First-principles data

monoclinic IrPtGeSi (No. 11) by PET-OMat-S (machine-learned potential) -> volume 16 Å³ per atom
monoclinic PdTa₂S₂Se₄ (No. 12) by PBE+D3(BJ) -> volume 21 Å³ per atom
rhombohedral GeSc₂TiO₆ (No. 146) by optB88-vdW -> volume 12 Å³ per atom
trigonal SrAlSiH (No. 156) by DFT (r2SCAN) -> volume 19 Å³ per atom